Formula, System, Functional, Remark, Result
H-covered Si(001)-2×1, "reaction H* + H* → H2(g) (recombinative desorption) at the two atoms of one dimer (Si-H and Sn-H), 2.36 nm² cell", r2SCAN+rVV10, the surface rearranged as it relaxed, "zero-point energy correction to the activation energy -0.07 eV; ZPE contribution to the reaction energy, taken to the separated products -0.12 eV"
corundum (Al2O3), "point defect Li_i, charge +1, no free-carrier scattering, 1e20 defects/cm³, averaged over directions", HSE06 (partly with r2SCAN force constants) + T-matrix and Boltzmann transport, the same calculation in r2SCAN missed its lab check on dopants that give free carriers; the defect's scattering is probably a little low, lattice thermal conductivity at room temperature with a boundary scattering length of 20 nm 11.8 W/(m K); lattice thermal conductivity at room temperature with a boundary scattering length of 100 nm 19.6 W/(m K); lattice thermal conductivity at room temperature with a boundary scattering length of 1000 nm 29.1 W/(m K)